With HSE, we obtain for Sr<sub>2</sub>ZnO<sub>3</sub> (space group No. 62) a frequency of the lowest Γ-point optical mode (negative values denote imaginary frequencies) of 56.45 cm-1.

With PET-OMAD-S (machine-learned potential), we obtain for B<sub>5</sub>N<sub>4</sub>P (space group No. 44) a frequency of the lowest Γ-point optical mode (negative values denote imaginary frequencies) of 303.3 cm-1.

With PET-OMat-S (machine-learned potential), we obtain for NaInZrSe3 (space group P21/m) a frequency of the lowest Γ-point optical mode (negative values denote imaginary frequencies) of 43.42 cm-1.

With GGA-PBEsol, we obtain for Sc<sub>2</sub>ZrN<sub>2</sub> (space group No. 166) a frequency of the lowest Γ-point optical mode (negative values denote imaginary frequencies) of 158.0 cm-1, a phonon-limited basal-plane resistivity at room temperature of 18.08 μΩ·cm, a c-axis electron-phonon resistivity at room temperature of 43.99 μΩ·cm, a λ<sub>e</sub>-ph of 0.141 and an electron mean free path (EMFP) at room temperature of 14.90 nm.

With HSE, we obtain for Ti2AgAl3 (space group R-3m) a frequency of the lowest Γ-point optical mode (negative values denote imaginary frequencies) of 93.96 cm-1.

With HSE, we obtain for BaAg<sub>2</sub>As<sub>2</sub> (space group No. 139) a frequency of the lowest Γ-point optical mode (negative values denote imaginary frequencies) of -36.75 cm-1.

Calculations on hexagonal BaBr2 (space group P-62m) (+3% uniaxial strain along [1-100], other dimensions held) with GGA-PBEsol yield a frequency of the lowest Γ-point optical mode (negative values denote imaginary frequencies) of 35.22 cm-1, an average ε<sub>∞</sub> of 3.823 and a n<sub>avg</sub> (long-wavelength limit, mean over directions) of 1.955. Experimentally, unstrained BaBr2 (Pnma) has a refractive index of 1.793 (at 589 nm).

Calculations on B19 TiPt (+2% biaxial strain in the (001) plane, other dimensions held) with EAM (force field) yield a frequency of the lowest Γ-point optical mode (negative values denote imaginary frequencies) of 41.58 cm-1.

With HSE, we obtain for Rb<sub>3</sub>CuI<sub>2</sub> (space group No. 71) (+1.5% biaxial strain in the (001) plane, other dimensions held) a frequency of the lowest Γ-point optical mode (negative values denote imaginary frequencies) of 36.74 cm-1.

Calculations on ThSiSe (space group I4/mmm) with r²SCAN yield a frequency of the lowest Γ-point optical mode (negative values denote imaginary frequencies) of -199.1 cm-1.

With CHGNet 0.3.0 (machine-learned potential), we obtain for MgIn<sub>2</sub>SnAs<sub>4</sub> (space group No. 121) (+1.5% biaxial strain in the (001) plane) a frequency of the lowest Γ-point optical mode (negative values denote imaginary frequencies) of 36.18 cm-1.

With GGA-PBEsol, we obtain for YPt<sub>4</sub>Ag (space group No. 216) a frequency of the lowest Γ-point optical mode (negative values denote imaginary frequencies) of 49.63 cm-1.